{"formula": "an O vacancy with added N near the interface of amorphous Al2O3 on amorphous InGaZnO4", "case": "2.0 Å into the amorphous Al2O3 from interface 2", "xc": "DFT-HSE06", "remark": "one site in one model", "total spin magnetisation in charge state 0 [μB]": 1, "nearest-neighbour distance of the N atom (N–Al), q = 0 [Å]": 1.851, "atomic charge of N in the intrinsic atomic orbital basis, charge state 0 [e]": -0.75, "maximum Hirshfeld spin moment on a single atom (N), charge state 0 [μB]": 0.75}